Simulation summary

PBEsol on HSE06 geometries predicts that the Co interstitial in monoclinic hafnium oxide (P21/c) (charge +1, spin 1, about Ci symmetry, nucleus: Hf with 7 O at 2.08 to 2.26 Å and 1 Co at 2.48 Å, 2.48 Å from the atom with the most spin, mean of 2 alike) (remark: hardly checked against measurements for such a metal; the isotropic part lacks core polarization) has an isotropic ¹⁷⁷Hf hyperfine coupling a of -5.00 MHz and an axial ¹⁷⁷Hf hyperfine coupling b (A∥ = a + 2b) of -0.38 MHz.
PBE0-D3(BJ)//ωB97X-D3(BJ) predicts that cleavage of the RuCl3–OH bond in gas-phase RuCl3(OH) (remark: not checked against measurements) has a bond dissociation energy at 0 K of 2.51 eV.
DD-PBE0 on HSE06 geometries predicts that a carbon divacancy in 4H-silicon carbide (4H polytype, charge -1, spin 1/2, on the quasi-cubic site of C and the quasi-cubic site of C, about C1 symmetry, nucleus: Si with 3 C at 1.87 to 1.93 Å, 3.12 Å from the atom with the most spin) has a net spin on the atom (in its Voronoi cell) of 0.106 electrons.
PBEsol predicts that Sn-doped polar orthorhombic (Pca2_1) ZrO2 with Sn on 3.12% of the cation sites and uncompensated vacancies on 3.12% of the O sites (stress-free, one quasi-random Zr31SnO62 cell) (remark: not checked against measurements) has a Hill bulk modulus of 189 GPa and a Hill shear modulus of 95 GPa.
LAK + Boltzmann transport with a constant mean free path predicts that delta-ZrH2 (Fm-3m) (r2SCAN structure) (remark: not checked against measurements; the lattice has imaginary phonons at 295 K in one or more functionals) has a transverse orbital magnetoresistance Δρ/ρ (averaged over three axes, with field times mean free path at 100 T nm) of 0.51 %, a transverse orbital magnetoresistance Δρ/ρ (averaged over three axes, with field times mean free path at 1000 T nm) of 28 %, a longitudinal orbital magnetoresistance Δρ/ρ (averaged over three axes, with field times mean free path at 100 T nm) of 0.36 % and a longitudinal orbital magnetoresistance Δρ/ρ (averaged over three axes, with field times mean free path at 1000 T nm) of 13 %.
transition-state theory on r2SCAN+rVV10 gives tetrakis(dimethylamido)hafnium adsorbed on a full inhibitor layer of butylphosphonic acid (bound by BuPO3H2 → PC4H10O3* + ½ H2; 5.6 per nm²), less one molecule per cell, on bare TiN(100) surface (1.78 nm² cell, gas at 10 Pa) (remark: not checked against measurements; with estimated vibrations) a log10 of the equilibrium fractional coverage by the intact molecule, ignoring reactions (250 °C) of -10.4.
PBE0-D3(BJ)//ωB97X-D3(BJ) gives the F⁻ + Mo channel in DEA to gaseous MoF (remark: not checked against measurements) a thermochemical threshold energy at 0 K of 1.45 eV.
scalar-relativistic r2SCAN gives an isolated neutral Ge–In atom pair (lowest electronic state found, relative to the separate atoms) (remark: not checked against measurements) an interaction energy (1.4 Å apart) of 27.89 eV, an interaction energy (1.5 Å apart) of 17.77 eV, an interaction energy (1.6 Å apart) of 11.12 eV, an interaction energy (1.8 Å apart) of 3.716 eV, an interaction energy (2 Å apart) of 0.413 eV and an interaction energy (2.2 Å apart) of -1.416 eV.
DD-PBE0 predicts that interstitial H in amorphous In-Zn oxide (In:Zn = 2:1) (168-atom sample no. 2) (remark: a learned potential made the glass; the activation energy is too high, to judge by measurements) has a long-range migration barrier from the deepest site (charge +1) of 1.37 eV.
transition-state theory on rev-vdW-DF2//r2SCAN+rVV10 predicts that the reaction [C4H12NSi]* + Ru(C6H6)(chd) → [C4H12NSi]Ru(C6H6)* + chd (Ru(C6H6)(chd) = (benzene)(1,3-cyclohexadiene)ruthenium) at a full inhibitor layer of bis(dimethylamino)dimethylsilane (bound by SiMe2(NMe2)2 + H* → SiC4H12N* + C2H7N; 0.7 per nm²) on SiOCH model surface of methylated a-SiO2 (2.8 Si-CH3/nm², 1.4 OH/nm²) (1.45 nm² cell, gas at 10 Pa) (remark: not checked against measurements; from a constrained structure, not a true saddle; one patch of a glass that a learned potential made; the products lie above the transition state; the slab may have a lower form; with estimated vibrations) has a log10 of the net rate per site in s⁻¹, ignoring competing reactions (150 °C) of -24.3, a log10 of the net rate per site in s⁻¹, ignoring competing reactions (250 °C) of -20.0 and a log10 of the net rate per site in s⁻¹, ignoring competing reactions (350 °C) of -17.2.
CCSD(T)//PBE0-D3(BJ) gives the gas-phase reaction Ir(acac)(CO)2 → Ir(CO)2 + acac (acac: acetylacetonate) (remark: not checked against measurements; spin-orbit coupling is treated only roughly) a reaction enthalpy at 298 K of 439.6 kJ/mol.
ωB97M-V/SMD//B3LYP-D4 gives the reaction of H2O with SiH(SiH3)2(OSiH3) in water to give Si(OH)(SiH3)2(OSiH3) and H2 (undissociated molecules at 1 mol/L in pure water, no explicit solvent) (remark: checked against only a few measurements) a Gibbs energy of reaction at 25 °C of -73.6 kJ/mol and an electronic energy of reaction of -61.5 kJ/mol.
PBEsol on r2SCAN+rVV10 geometries predicts that a free-standing ZrO2 slab (parent phase: polar orthorhombic Pca21, orientation: (001), cation layers: 6) (polar axis c, 1×2 cell, with 2 × (OH⁻ added on the positive face and H⁺ added on the negative face), doped with 2 Al for Zr and 1 O vacancy per 53 Å² cell, dopants in the outermost cation layer at the polarization's negative face) (remark: not checked against measurements; includes a lasting rearrangement of the host; sensitive to the arrangement of H) has a change on doping in the vacuum-level step (polarization's positive face minus polarization's negative face) of -0.98 eV.
ωB97X-D3(BJ) gives gaseous GeH2F⁻ (singlet, anion of: fluorogermyl radical) a Ge-H distance (center to ligand) of 1.620 Å, a Ge-F distance of 1.859 Å, a F-Ge-H angle of 96 degrees and a H-Ge-H angle of 92 degrees.
HSE06 on r2SCAN geometries predicts that an O atom (bonded to 4 Zn at 1.97 to 2.03 Å) in amorphous ternary oxide containing gallium and zinc in a mole ratio of 1 to 5 (defect-free, quenched sample 1) (remark: such values missed their lab check; a learned potential made the glass) has a quadrupole coupling C_Q of ¹⁷O of 4.06 MHz.
r2SCAN+rVV10 predicts that one HF molecule in phosphosilicate glass (P/Si molar ratio 0.125, simulated as Si32P4O74) (at one cell's bottleneck, in a ring of 8 Si, 1 P and 9 O atoms, centred 2.24 Å from the nearest atom of the undisturbed glass, closest contact H to O 1.51 Å) (remark: not checked against measurements; the glass is a bond-switching model) has a barrier to permeation (highest point of the easiest path through the glass, relative to the free gas) of 0.00 eV, a barrier to diffusion (highest point of the easiest path through the glass, relative to the lowest site) of 0.80 eV and a zero-point correction to the barrier to permeation of 0.08 eV.